At the DFT-PBEsol level, VFe2Pt2 (C2/m) (remark: doubtful) shows a shortest Fe nearest-neighbour distance of 2.611 Å and a distance from iron to the furthest atom in its first coordination sphere of 2.694 Å.
At the HSE06+D3 level, C5FeO5 (C2/c) shows a shortest Fe nearest-neighbour distance of 1.783 Å and a distance from iron to the furthest atom in its first coordination sphere of 1.798 Å.
At the DFT-r2SCAN level, Hf2Fe7 (C2/m) shows a shortest Fe nearest-neighbour distance of 2.402 Å and a distance from iron to the furthest atom in its first coordination sphere of 2.869 Å.
At the DFT-PBEsol level, Fe9CoPt2 (C2/m) shows a shortest Fe nearest-neighbour distance of 2.405 Å and a distance from iron to the furthest atom in its first coordination sphere of 3.025 Å.
At the DFT-PBEsol level, Fe7Al2 (P-3m1) (remark: doubtful) shows a shortest Fe nearest-neighbour distance of 2.331 Å.
At the DFT-PBEsol level, Y4FeRuCo2 (Pm) shows a shortest Fe nearest-neighbour distance of 2.200 Å and a distance from iron to the furthest atom in its first coordination sphere of 2.200 Å.
According to DFT-PBEsol, Fe2Pt (C2/m) has a shortest Fe nearest-neighbour distance of 2.434 Å and a distance from iron to the furthest atom in its first coordination sphere of 3.060 Å.
At the HSE06+D3 level, C10H10Fe (P21/c) shows a shortest Fe nearest-neighbour distance of 2.042 Å and a distance from iron to the furthest atom in its first coordination sphere of 2.048 Å.
At the DFT-r2SCAN level, Fe3Ni7 (C2/m) shows a shortest Fe nearest-neighbour distance of 2.451 Å and a distance from iron to the furthest atom in its first coordination sphere of 2.613 Å.